compound  space group  system  method  disordering temperature by a learned potential's cluster expansion [K]  temperature of full disorder by a learned potential's cluster expansion [K]  share of antisites at 1000 K by a learned potential's cluster expansion [%]  ordering energy by a learned potential's cluster expansion [meV per atom]
monoclinic SrCaYInTe4  P2/m, monoclinic  pair: Ca Sr  PET-MAD, in a cluster expansion on structures that the potential relaxed and DFT didn't  200  210  50  3